Calculated properties

NbW2 (Fmmm) | vdW-DF-cx | density of states within about 0.2 eV of the Fermi energy 0.457 states/eV per atom | avg. Fermi velocity vF 7.833 10⁵ m/s
NbN (niobium nitride), (11-20) film, thickness ≈ 7 Å | optB86b-vdW | density of states within about 0.2 eV of the Fermi energy 0.550 states/eV per atom
Ir2MoZrSi2(010) surface (Pmc2_1), 14.5 Å thick layer | DFT (LDA) | density of states within about 0.2 eV of the Fermi energy 0.709 states/eV per atom
rutile-type molybdenum dioxide(001) surface, 4.0 Å thick layer | DFT-PBEsol | density of states within about 0.2 eV of the Fermi energy 0.289 states/eV per atom
FeB-type hafnium monosilicide(100) surface (Pnma), 13.8 Å thick layer | DFT-PBE | density of states within about 0.2 eV of the Fermi energy 0.492 states/eV per atom
hexagonal antiperovskite Ba3NaN(11-20) surface, 8.3 Å thick layer | r²SCAN+D3(BJ) | density of states within about 0.2 eV of the Fermi energy 0.939 states/eV per atom
TaMoCN (P3m1), (11-20) surface, 7.3 Å film | DFT-PBE | density of states within about 0.2 eV of the Fermi energy 0.411 states/eV per atom
TiWC2(11-20) surface (P-6m2), 3.6 Å thick layer | DFT-r2SCAN (remark: doubtful: the k-mesh, or the interpolation on it, may be too coarse) | density of states within about 0.2 eV of the Fermi energy 0.601 states/eV per atom
AlGaNP(11-20) surface (R3m), 5.2 Å thick layer | DFT-r2SCAN | density of states within about 0.2 eV of the Fermi energy 0.237 states/eV per atom
SnInAg(11-20) surface (P3m1), 8.7 Å thick layer | WC | density of states within about 0.2 eV of the Fermi energy 0.361 states/eV per atom
CuAl, (100) film, thickness ≈ 9 Å | DFT-r2SCAN | density of states within about 0.2 eV of the Fermi energy 0.326 states/eV per atom
TiTaSi2(100) surface (Cmmm), 8.9 Å thick layer | PW91 (remark: doubtful) | density of states within about 0.2 eV of the Fermi energy 0.758 states/eV per atom
Ti2CS (P63/mmc), (11-20) surface, 4.7 Å film | DFT-PBEsol (remark: doubtful) | density of states within about 0.2 eV of the Fermi energy 0.393 states/eV per atom
Al2Au2Pr (P4/nmm) | DFT-PBEsol (remark: doubtful) | density of states within about 0.2 eV of the Fermi energy 2.349 states/eV per atom
WSiC2 (P3m1) | DFT-PBEsol | density of states within about 0.2 eV of the Fermi energy 0.269 states/eV per atom | avg. Fermi velocity vF 4.605 10⁵ m/s | shear modulus (VRH average) 110.8 GPa | VRH Young's modulus 287.1 GPa | elastic constant C11 412.3 GPa | elastic constant C12 136.5 GPa
Sn2Ir (Fm-3m) | WC | density of states within about 0.2 eV of the Fermi energy 0.436 states/eV per atom | avg. Fermi velocity vF 7.584 10⁵ m/s
CoAl (cobalt aluminide) (R-3m), (10-10)-oriented surface, 6.2 Å thick layer | DFT-r2SCAN | density of states within about 0.2 eV of the Fermi energy 0.708 states/eV per atom | degree of spin polarisation around EF -32.87 % | maximum site-projected spin moment 1.553 μB
NiMnSe2 (R3m), sheet, 1-layer-thick film | rev-vdW-DF2 | density of states within about 0.2 eV of the Fermi energy 0.519 states/eV per atom | degree of spin polarisation around EF 47.18 % | maximum site-projected spin moment 3.171 μB
IrWO4(010) surface (Cmmm), 10.1 Å thick layer | DFT-PBE | density of states within about 0.2 eV of the Fermi energy 0.439 states/eV per atom
AlTi2C MAX phase | DFT-PBE | density of states within about 0.2 eV of the Fermi energy 0.347 states/eV per atom
Ru2TiTa, (110) film, thickness ~9 Å, Co replacing the outermost Ru atoms | DFT-PBE | density of states within about 0.2 eV of the Fermi energy 0.779 states/eV per atom
hcp cadmium(0001) surface, 5.6 Å thick layer | DFT-PBE | density of states within about 0.2 eV of the Fermi energy 0.322 states/eV per atom
SbNbS4 (P2/m), sheet, layer count 3 | DFT-PBE | density of states within about 0.2 eV of the Fermi energy 0.174 states/eV per atom
Y2C electride (R-3m), (11-20) surface, 10.7 Å film | DFT-PBEsol | density of states within about 0.2 eV of the Fermi energy 0.826 states/eV per atom
NbSSe (P6_3mc), sheet, layer count 4 | PBE+D3(BJ) | density of states within about 0.2 eV of the Fermi energy 0.900 states/eV per atom
1T-tantalum disulfide, sheet, layer count 2 | rev-vdW-DF2 | density of states within about 0.2 eV of the Fermi energy 0.516 states/eV per atom
Fe2S3 (ferric sulfide) (R-3c), (0001)-oriented surface, 4.6 Å thick layer | DFT-PBEsol (remark: doubtful) | density of states within about 0.2 eV of the Fermi energy 1.198 states/eV per atom
AlYGe(010) surface (Cmcm), 10.3 Å thick layer | DFT-PBEsol (remark: doubtful) | density of states within about 0.2 eV of the Fermi energy 0.390 states/eV per atom
LaNi2Ge2 (I4/mmm), (100) surface, 8.3 Å film | DFT-PBE | density of states within about 0.2 eV of the Fermi energy 0.646 states/eV per atom
NbTiO4 (Cmmm) | DFT-r2SCAN | density of states within about 0.2 eV of the Fermi energy 0.582 states/eV per atom
Ta2TiC3 (Immm) | BLYP | density of states within about 0.2 eV of the Fermi energy 0.316 states/eV per atom
AuCoSi2(100) surface (Pmn2_1), 5.2 Å thick layer | DFT-PBEsol | density of states within about 0.2 eV of the Fermi energy 0.476 states/eV per atom